crystal & symmetry & system & method & remark & defect formation energy [eV] \\
\hline
MgGe2I6 & P-1 & neutral Mg vacancy, 36-atom cell, from the pure elements & LAK & doubtful: it includes the strain energy of another functional's geometry & 3.7 \\
Cu2HgGeSe2Te2 & Fmm2 & neutral Se-on-Ge antisite, 32-atom cell, from the pure elements & r²SCAN+SOC & doubtful: it includes the strain energy of another functional's geometry & 1.6 \\
Ca$_2$CoPt$_3$Si$_4$ & P$\bar{4}$m2 & neutral v$_{Si}$ (site 2 of 3), supercell size: 30 atoms, reference: pure elements & r²SCAN+rVV10 & doubtful: it includes the strain energy of another functional's geometry & 1.4 \\
Al$_2$Co$_2$Ir$_2$MnTi & P$\bar{4}$m2 & neutral Ti$_{Al}$ (site 2 of 2), supercell size: 32 atoms, reference: pure elements & r2SCAN & - & 0.3 \\
PtS$_4$Ti & P$\bar{3}$m1 & neutral v$_{S}$ (site 1 of 4), supercell size: 36 atoms, reference: pure elements & PET-MAD-S 1.6+D3(BJ) (machine-learned potential) & - & 2.3 \\
La$_5$Pt$_2$Sn & Fmmm & neutral Sn$_{Pt}$ (site 2 of 2), supercell size: 32 atoms, reference: pure elements & rev-vdW-DF2 & doubtful: it includes the strain energy of another functional's geometry & 1.1 \\
CrMnRuSb & F-43m & neutral Mn vacancy, 32-atom cell, from the pure elements & r2SCAN & - & 0.1 \\
HfO$_8$Ta$_2$Ti & Cm & neutral v$_{O}$ (site 7 of 8), supercell size: 36 atoms, reference: pure elements & SevenNet-0 (machine-learned potential) & - & 5.8 \\
H$_2$O$_{13}$Ti$_6$ & C2/m & neutral v$_{O}$ (site 4 of 7), supercell size: 42 atoms, reference: pure elements & PBEsol & - & 5.3 \\
Se$_4$Sn$_5$ & P2$_1$/c & neutral Se$_{i}$, Sn-rich environment, 36 atoms per supercell & optB88-vdW & doubtful: it includes the strain energy of another functional's geometry & 2.0 \\
indium bismuthide & I4/m & neutral H$_{i}$, In-rich environment, 24 atoms per supercell & PET-OMAD-S (machine-learned potential) & - & 0.6 \\
Rh$_5$SiZr & P4/mmm & neutral Ar$_{i}$, supercell size: 28 atoms, reference: pure elements & r2SCAN & - & 7.0 \\